Computed values

bilayer of α-In2Se3-type In2S3 (fourfold side down) on α-In2Se3-type In2S3 (fourfold side up) midway between AcBbA BcCaB and AcBbA CaAbC stacking, anion sites in capitals, lowest plane first, at a biaxial strain of +2% by r²SCAN+rVV10 (remark: not checked against measurements; a layer's own planes slip at some shifts, so it may keep its form only by symmetry) -> energy relative to AcBbA BcCaB stacking 23.84 meV per unit cell, interlayer spacing between the facing atomic planes 3.139 Å